Computed values

With RPBE+D4, we obtain for bulk diffusion of C in Mo (remark: the same calculation in r2SCAN missed its lab check) a ΔE<sub>sub</sub> of C relative to the most stable C state there of 1.55 eV and an energy of interstitial C above the most favourable C configuration there of 0.00 eV.
With r2SCAN meta-GGA, we obtain for C diffusion along the Σ3(111)[1-10] symmetric tilt GB in bcc W (remark: this method missed its lab check) a ΔE<sub>sub</sub> of C relative to the most stable C state there of 2.05 eV and an energy of interstitial C above the most favourable C configuration there of 0.00 eV.
Calculations on diffusion of carbon along the Σ3 (111)[1-10] symmetrical tilt grain boundary in face-centered cubic iridium with r2SCAN meta-GGA (remark: this method missed its lab check) yield a ΔE<sub>sub</sub> of C relative to the most stable C state there of 0.35 eV and an energy of interstitial C above the most favourable C configuration there of 0.00 eV.
Calculations on C diffusion along the coincidence interface of Cu(111) with Si-terminated 3C-SiC(111) (matched at 13:9 surface cells, rotated by 13.9°, SiC strained by -1.4% and -1.4%) with RPBE (remark: the same calculation in r2SCAN missed its lab check; an idealized interface) yield a ΔE<sub>sub</sub> of C relative to the most stable C state there of 0.51 eV and an energy of interstitial C above the most favourable C configuration there of 0.00 eV.